First-principles data

Ag3PS4 (Pmn21, orthorhombic) | r²SCAN+D4 | ΔE_f -0.27 eV/atom